We ran r²SCAN on a regular As–As bond with an extra H near the interface of As-terminated GaAs(001) capped by Al2O3 (1.0 Å below the upper Al2O3/As-terminated GaAs(001) interface (interface 1), in the GaAs) (remark: one site in one model; shallow levels aren't counted; includes a wider rearrangement of the stack) and found that its lowest-energy charge state with the Fermi level at the GaAs valence band edge is 1 e and its stable charge q at the GaAs conduction-band edge Fermi level position is -1 e.

We ran TASK on a Ga vacancy near the interface of HfO2 on GaAs(110) (7.1 Å into the GaAs from interface 2, the lower (110) face of GaAs against HfO2, at a site bonded to 4 As) (remark: one site in one model; shallow levels aren't counted; the defect moves or rebonds away from this site) and found that its lowest-energy charge state with the Fermi level at the GaAs valence band edge is 1 e and its stable charge q at the GaAs conduction-band edge Fermi level position is -3 e.